tetragonal In6PAs3Sb2 (space group #115) by DFT-r2SCAN → lattice constant a 4.404 Å, c-axis length 18.66 Å, crystal density 5.450 g/cm³, mean nearest-neighbor separation 2.672 Å